First-principles data

When TaNbP2 (P-3m1) is calculated with PW91, the calculated band gap is 0.00 eV. We ran LDA on tetragonal Li2NbSe2 (P-4m2, #115) ((001)-plane biaxial strain: +0.8%) and found that its calculated band gap is 0.00 eV. In the lab, LiGaTe2 (I-42d) shows a band gap of 2.31 eV (chalcopyrite). We ran HSE06 on chalcopyrite LiGaTe2 and found that its calculated band gap is 2.37 eV. When rhombohedral Sb3AsSe3 (R3m, #160) (+1.2% uniaxial strain parallel to [1-100]) is calculated with LDA, the calculated band gap is 0.76 eV. As measured, BN (P63/mmc) has a band gap of 6.5 eV (hexagonal, approximate value). When h-BN is calculated with GW (G0W0 from PBE), the calculated band gap is 5.09 eV. When trigonal ordered Ga0.5Al0.5N (P3m1, #156) ((0001)-plane biaxial strain: -2%) is calculated with HSE06@PBE, the calculated band gap is 3.97 eV. When TiNi2In (Fm-3m) is calculated with LDA, the calculated band gap is 0.00 eV. We ran PBEsol on monoclinic ordered Ge0.25Si0.75 (Cm, #8) and found that its calculated band gap is 0.40 eV.